Computed values

Calculations on MnFe3Ga2 in C2/c with DFT (r2SCAN) yield an average QTAIM atomic volume of Mn of 11.8 Å3, an average QTAIM atomic volume of Fe of 12.2 Å3 and an average QTAIM atomic volume of Ga of 13.5 Å3. Calculations on Zr6CoAs2 in P-62m with DFT (r2SCAN) yield an average QTAIM atomic volume of Zr of 17.2 Å3, an average QTAIM atomic volume of Co of 20.9 Å3 and an average QTAIM atomic volume of As of 25.0 Å3. Calculations on alluaudite-type NaCdIn<sub>2</sub>(PO<sub>4</sub>)<sub>3</sub> with DFT (r2SCAN) yield an average QTAIM atomic volume of Na of 8.7 Å3, an average QTAIM atomic volume of Cd of 14.6 Å3, an average QTAIM atomic volume of In of 11.7 Å3, an average QTAIM atomic volume of P of 2.8 Å3 and an average QTAIM atomic volume of O of 15.0 Å3. Calculations on tetragonal Ca<sub>2</sub>RhGa<sub>7</sub> in P-4m2, #115 with DFT (r2SCAN) yield an average QTAIM atomic volume of Ca of 14.3 Å3, an average QTAIM atomic volume of Rh of 22.5 Å3 and an average QTAIM atomic volume of Ga of 19.8 Å3. With DFT (r2SCAN), we obtain for La2NiAl10 in I4/mmm an average QTAIM atomic volume of La of 23.4 Å3, an average QTAIM atomic volume of Ni of 27.2 Å3 and an average QTAIM atomic volume of Al of 17.5 Å3. With DFT (r2SCAN), we obtain for YMgNiCu in F-43m an average QTAIM atomic volume of Y of 15.2 Å3, an average QTAIM atomic volume of Mg of 6.4 Å3, an average QTAIM atomic volume of Ni of 24.5 Å3 and an average QTAIM atomic volume of Cu of 23.5 Å3. Calculations on tetragonal MoPt<sub>6</sub>Ga in P4/mmm, #123 with DFT (r2SCAN) yield an average QTAIM atomic volume of Mo of 12.1 Å3, an average QTAIM atomic volume of Pt of 16.4 Å3 and an average QTAIM atomic volume of Ga of 10.8 Å3. With r2SCAN+rVV10, we obtain for orthorhombic KZnNpS<sub>3</sub> in Cmcm, #63 an average QTAIM atomic volume of K of 21.3 Å3, an average QTAIM atomic volume of Zn of 13.1 Å3, an average QTAIM atomic volume of Np of 20.6 Å3 and an average QTAIM atomic volume of S of 31.9 Å3. With DFT (r2SCAN), we obtain for Li2CeN2 in P-3m1 an average QTAIM atomic volume of Li of 3.3 Å3, an average QTAIM atomic volume of Ce of 16.6 Å3 and an average QTAIM atomic volume of N of 18.5 Å3. With DFT (r2SCAN), we obtain for monoclinic Y<sub>6</sub>SnP<sub>2</sub>Se<sub>3</sub> in C2/m, #12 an average QTAIM atomic volume of Y of 16.0 Å3, an average QTAIM atomic volume of Sn of 38.5 Å3, an average QTAIM atomic volume of P of 31.8 Å3 and an average QTAIM atomic volume of Se of 33.0 Å3. Calculations on monoclinic Tl<sub>2</sub>Cu<sub>2</sub>MnTe<sub>4</sub> in C2/m, #12 with r2SCAN+rVV10 yield an average QTAIM atomic volume of Tl of 29.2 Å3, an average QTAIM atomic volume of Cu of 14.2 Å3, an average QTAIM atomic volume of Mn of 13.2 Å3 and an average QTAIM atomic volume of Te of 33.9 Å3. With DFT (r2SCAN), we obtain for hexagonal Li<sub>2</sub>ZnGe in P6<sub>3</sub>/mmc, #194 an average QTAIM atomic volume of Li of 3.8 Å3, an average QTAIM atomic volume of Zn of 21.4 Å3 and an average QTAIM atomic volume of Ge of 35.6 Å3. With r2SCAN+rVV10, we obtain for cubic Rb<sub>2</sub>GeBr<sub>6</sub> in Fm-3m, #225 an average QTAIM atomic volume of Rb of 27.9 Å3, an average QTAIM atomic volume of Ge of 11.1 Å3 and an average QTAIM atomic volume of Br of 35.5 Å3. With r2SCAN+rVV10, we obtain for monoclinic AsSeS in P2<sub>1</sub>, #4 an average QTAIM atomic volume of As of 22.5 Å3, an average QTAIM atomic volume of Se of 29.6 Å3 and an average QTAIM atomic volume of S of 28.1 Å3. With DFT (r2SCAN), we obtain for tetragonal Ta<sub>2</sub>WZn in P4/mmm, #123 an average QTAIM atomic volume of Ta of 15.6 Å3, an average QTAIM atomic volume of W of 19.0 Å3 and an average QTAIM atomic volume of Zn of 15.3 Å3. Calculations on monoclinic Ta<sub>6</sub>Nb<sub>3</sub>Au in P2<sub>1</sub>/m, #11 with DFT (r2SCAN) yield an average QTAIM atomic volume of Ta of 17.7 Å3, an average QTAIM atomic volume of Nb of 16.8 Å3 and an average QTAIM atomic volume of Au of 22.2 Å3. Calculations on Ca3ThPu2N6 in C2/m with DFT (r2SCAN) yield an average QTAIM atomic volume of Ca of 12.6 Å3, an average QTAIM atomic volume of Th of 18.6 Å3, an average QTAIM atomic volume of Pu of 17.1 Å3 and an average QTAIM atomic volume of N of 16.3 Å3. With r2SCAN+rVV10, we obtain for orthorhombic PuBr<sub>3</sub>Cl in Imma, #74 an average QTAIM atomic volume of Pu of 19.2 Å3, an average QTAIM atomic volume of Br of 38.1 Å3 and an average QTAIM atomic volume of Cl of 31.7 Å3. With DFT (r2SCAN), we obtain for tetragonal LaMn<sub>4</sub>Si<sub>2</sub> in P4<sub>2</sub>/mnm, #136 an average QTAIM atomic volume of La of 21.1 Å3, an average QTAIM atomic volume of Mn of 14.5 Å3 and an average QTAIM atomic volume of Si of 21.3 Å3. Calculations on CrZr6I12 in R-3 with r2SCAN+rVV10 yield an average QTAIM atomic volume of Cr of 21.5 Å3, an average QTAIM atomic volume of Zr of 16.4 Å3 and an average QTAIM atomic volume of I of 43.8 Å3. With DFT (r2SCAN), we obtain for tetragonal Zr<sub>2</sub>AgZn<sub>2</sub> in P4/mbm, #127 an average QTAIM atomic volume of Zr of 16.3 Å3, an average QTAIM atomic volume of Ag of 23.1 Å3 and an average QTAIM atomic volume of Zn of 18.0 Å3. With r2SCAN+rVV10, we obtain for Pt2SnBi2 in P21/m an average QTAIM atomic volume of Pt of 23.4 Å3, an average QTAIM atomic volume of Sn of 19.8 Å3 and an average QTAIM atomic volume of Bi of 29.0 Å3. Calculations on monoclinic CsAcTiS<sub>4</sub> in P2<sub>1</sub>/m, #11 with r2SCAN+rVV10 yield an average QTAIM atomic volume of Cs of 39.2 Å3, an average QTAIM atomic volume of Ac of 24.7 Å3, an average QTAIM atomic volume of Ti of 9.9 Å3 and an average QTAIM atomic volume of S of 34.6 Å3. With DFT (r2SCAN), we obtain for orthorhombic Ag<sub>3</sub>Ga in Pmmn, #59 an average QTAIM atomic volume of Ag of 17.4 Å3 and an average QTAIM atomic volume of Ga of 15.5 Å3.